With DFT-r2SCAN, we obtain for O substituting for N (next to 3 Hf and 3 Zr) in Hf2Zr2CN3 (space group R3m) (16.7% O) an electronic DOS in a window of about ±0.4 eV centered on the Fermi energy of 0.298 states/eV per atom. With DFT-r2SCAN, we obtain for a substitutional lead atom in hcp thallium metal (-1% biaxial strain in the (0001) plane, 1/36 doping) an electronic DOS in a window of about ±0.4 eV centered on the Fermi energy of 0.420 states/eV per atom. Calculations on Zr substituting for Hf (next to 6 N) in Hf3CN2 (space group P-3m1) (under +0.8% of biaxial strain in the (0001) plane ({111} on the underlying cubic axes), 16.7% Zr) with DFT-PBE yield an electronic DOS in a window of about ±0.4 eV centered on the Fermi energy of 0.274 states/eV per atom. With DFT-r2SCAN, we obtain for CaLa (space group No. 221) an electronic DOS in a window of about ±0.4 eV centered on the Fermi energy of 1.350 states/eV per atom, a VRH shear modulus G of 15.33 GPa, an isotropic Young's modulus in the Voigt–Reuss–Hill (VRH) scheme of 37.77 GPa, an elastic stiffness coefficient c11 of 33.56 GPa, an elastic stiffness coefficient c12 of 18.41 GPa and an elastic stiffness coefficient c44 of 24.50 GPa. Calculations on a scandium-on-zirconium substitution in ordered Hf0.5Zr0.5N (space group No. 164) (1/8 substitution) with DFT-PBEsol yield an electronic DOS in a window of about ±0.4 eV centered on the Fermi energy of 0.244 states/eV per atom. Calculations on a gallium-on-indium substitution in Au3In (space group No. 59) (25% Ga doping) with DFT-PBEsol (remark: doubtful) yield an electronic DOS in a window of about ±0.4 eV centered on the Fermi energy of 0.318 states/eV per atom. Calculations on TaNb5N6 (space group No. 174) with RPBE (remark: doubtful) yield an electronic DOS in a window of about ±0.4 eV centered on the Fermi energy of 0.143 states/eV per atom. With DFT-PBEsol, we obtain for the neutral barium self-interstitial in BaHfAl4 (space group No. 160) (24-atom simulation cell, +1% equibiaxial strain parallel to (111)) an electronic DOS in a window of about ±0.4 eV centered on the Fermi energy of 0.547 states/eV per atom. With DFT-r2SCAN, we obtain for Mn2IrPt (space group C2/m) (remark: not the ground state) an electronic DOS in a window of about ±0.4 eV centered on the Fermi energy of 0.839 states/eV per atom, a spin polarization around the Fermi energy of 33.16 % and a maximum atom-resolved spin moment of 3.421 Bohr magnetons. With WC, we obtain for antiperovskite La3InN (space group No. 221) an electronic DOS in a window of about ±0.4 eV centered on the Fermi energy of 0.510 states/eV per atom. With DFT-PBE, we obtain for a neutral Ta-on-W antisite in TaWS2Se2 (space group P3m1) (24-atom cell) (remark: doubtful) an electronic DOS in a window of about ±0.4 eV centered on the Fermi energy of 0.460 states/eV per atom. With DFT-PBE, we obtain for Ni2AlAs (space group No. 31) (at a (001) biaxial strain of -0.8%, indices referred to the ordered structure's axes) an electronic DOS in a window of about ±0.4 eV centered on the Fermi energy of 0.355 states/eV per atom. With r²SCAN+rVV10+SOC, we obtain for Pt3CuAl4 (space group R3) an electronic DOS in a window of about ±0.4 eV centered on the Fermi energy of 0.211 states/eV per atom. Calculations on a neutral lead antisite on the barium site in Ba2CaPbNb4O12 (space group No. 69) (supercell of 40 atoms) with DFT-r2SCAN yield an electronic DOS in a window of about ±0.4 eV centered on the Fermi energy of 0.297 states/eV per atom. Calculations on GaAlNAs (space group No. 160) with DFT-PBEsol yield an electronic DOS in a window of about ±0.4 eV centered on the Fermi energy of 0.157 states/eV per atom. With DFT-PBEsol, we obtain for a chlorine-on-oxygen substitution in copper(II) oxide (space group No. 186) (1/18 substitution) an electronic DOS in a window of about ±0.4 eV centered on the Fermi energy of 1.027 states/eV per atom. Calculations on the neutral nitrogen vacancy in titanium mononitride (space group No. 139) (54-atom simulation cell, +0.75% equibiaxial strain parallel to (001)) with DFT-PBEsol yield an electronic DOS in a window of about ±0.4 eV centered on the Fermi energy of 0.425 states/eV per atom. With DFT (LDA), we obtain for LiAg2 (space group No. 164) an electronic DOS in a window of about ±0.4 eV centered on the Fermi energy of 0.278 states/eV per atom. Calculations on an aluminum-on-silicon substitution (next to 9 Si, 2 Ti and 3 Zr) in ordered Zr0.5Ti0.5Si2 (space group No. 22) (1/24 substitution) with DFT-PBE yield an electronic DOS in a window of about ±0.4 eV centered on the Fermi energy of 0.376 states/eV per atom. Calculations on ordered Sr0.25Ca0.75Mg2 (space group No. 156) with DFT-PBE (remark: doubtful) yield an electronic DOS in a window of about ±0.4 eV centered on the Fermi energy of 0.745 states/eV per atom. With DFT-PBEsol, we obtain for a lead-on-gallium substitution (next to 3 As and 1 Sb) in InGa2AsSb2 (space group No. 156) (1/8 substitution) an electronic DOS in a window of about ±0.4 eV centered on the Fermi energy of 0.151 states/eV per atom. With r²SCAN+D3(BJ), we obtain for an antimony-on-niobium substitution in 3R-niobium disulphide (space group No. 160) (14.3% Sb doping) an electronic DOS in a window of about ±0.4 eV centered on the Fermi energy of 0.374 states/eV per atom. With DFT-r2SCAN, we obtain for a neutral Ga vacancy in A15 Nb3Ga (space group Pm-3n) (32-atom cell) an electronic DOS in a window of about ±0.4 eV centered on the Fermi energy of 1.071 states/eV per atom. Calculations on an iridium-on-platinum substitution (next to 4 Co and 8 Cu) in Co3Pt2Cu3 (space group No. 99) (12.5% Ir doping) with DFT-PBEsol yield an electronic DOS in a window of about ±0.4 eV centered on the Fermi energy of 0.902 states/eV per atom, a spin polarization around the Fermi energy of -48.80 %, a total magnetization of the cell of 23.74 Bohr magnetons and a maximum atom-resolved spin moment of 1.739 Bohr magnetons.